First-principles data

* rock salt scandium nitride, neutral Sc monovacancy, 32-atom cell: r²SCAN (remark: doubtful: the moment doesn't fit the electron count, so bands are partly filled on this k-mesh) calculated max. energy gap near E_F 0.666 eV, calculated electronic gap between occupied and empty levels 0.000 eV; vs experiment: undoped ScN (Fm-3m): band gap = 0.9 eV
* PdPt3 (Pm-3m): GGA-PBE formation energy from the elements -0.02 eV/atom
* orthorhombic ordered Cd₀.₄Hg₀.₄Zn₀.₂S (Imm2, No. 44), (100) face, 6.1 Å film: GGA-PBEsol IP 5.65 eV
* monoclinic Nb₄CN (P2₁/m, No. 11), (010) face, 7.8 Å film: r²SCAN electron work function 3.41 eV
* rhombohedral Sb₂SeTe₂ (R3m, No. 160), 2D form, 2 layers: r2SCAN+D3(BJ) (remark: doubtful) IP 4.56 eV
* Pb5S2Se3 (C2/m): PET-OMAD-S (machine-learned potential) (remark: without LO-TO splitting) highest optical phonon frequency at Γ 189 cm^-1
* monoclinic In₃PSb₂ (Cm, No. 8), neutral P monovacancy, 30-atom cell: GGA-PBEsol (remark: doubtful) net spin magnetic moment per cell 0.116 Bohr magnetons, highest spin magnetic moment among all atomic sites 0.011 Bohr magnetons
* tetragonal PdIr₂ (I4/mmm, No. 139), neutral Ir-on-Pd antisite defect, 27-atom cell, Pd-rich: SevenNet-0 (machine-learned potential) E_form 0.23 eV
* WSBr (F-43m), (001) surface, 10.1 Å film: GGA-PBE surface energy per unit area 0.25 J/m^2
* Si2CGe (P-4m2): GGA-PBEsol density of states within about 0.4 eV of the Fermi energy 0.189 states/eV per atom
* monoclinic NbHf₅N₆ (C2/m, No. 12): DFT-LDA density of states within about 0.4 eV of the Fermi energy 0.315 states/eV per atom
* rhombohedral SnPbSTe (R3m, No. 160), (112̄0) face, 8.8 Å film: r²SCAN electron affinity χ 3.57 eV
* monoclinic ZnAuHf₄ (C2/m, No. 12), (100) face, 5.7 Å film: GGA-PBEsol electron work function 4.02 eV
* Ta2O5 (Cmmm), N substituting for O (site 1 of 3), 1 in 20: r²SCAN (remark: doubtful: it includes the strain energy of another functional's geometry) substitution energy 5.32 eV
* LiGaO2 (Pna21), Mn substituting for Li, 1 in 8: HSE (remark: doubtful: the moment doesn't fit the electron count, so bands are partly filled on this k-mesh) calculated max. energy gap near E_F 3.189 eV, calculated electronic gap between occupied and empty levels 0.000 eV, net spin magnetic moment per cell 5.738 Bohr magnetons, highest spin magnetic moment among all atomic sites 4.538 Bohr magnetons; vs experiment: undoped LiGaO2 (orthorhombic, Pna21): band gap = 5.6 eV
* monoclinic WNbS₄ (Pm, No. 6): PBE+D3(BJ) formation energy from the elements -1.07 eV/atom